DFT (LDA) run on NiPd5Si3 (space group Amm2) (remark: doubtful: it includes the strain energy of another functional's geometry) finished: energy of mixing from Pd2Si and Ni2Si in the P-62m structure = 52.85 meV/atom
r2SCAN+rVV10 run on NiPdSi (space group P-62m) (remark: doubtful: the cell and its end members may not have kept one structure) finished: energy of mixing from Pd2Si and Ni2Si in the P-62m structure = 125.4 meV/atom